r2SCAN run on perovskite LaPdO3 finished: modulus of rigidity = 34 GPa, tensile modulus = 95 GPa
HSE06 run on La2SiO5 (P2_1/c) finished: theoretical E_gap = 6.21 eV [experiment: optical gap 4.94 eV (undoped, indirect-allowed Tauc plot, diffuse reflectance)]
r2SCAN run on BaSrZnTeO6(331) slab (F-43m) (remark: perhaps lowered by a distortion) finished: surface energy σ = 1.22 J/m2
r2SCAN run on monoclinic Rb2KYF6 finished: net magnetization = 0.00 Bohr magnetons per atom